r2SCAN+rVV10 predicts that K2(BF4)F2 in Cm has a formation energy per atom of -2.8 eV per atom.
DFT (r2SCAN) gives monoclinic copper vanadium oxide (CuV5O12) in C2/m a formation energy per atom of -2.3 eV per atom.
DFT (r2SCAN) gives orthorhombic Ni-Al compound Ni5Al3 in Cmmm a formation energy per atom of -0.6 eV per atom.
r2SCAN+rVV10 predicts that monoclinic Sc6GeTe5 in C2/m has a formation energy per atom of -1.3 eV per atom.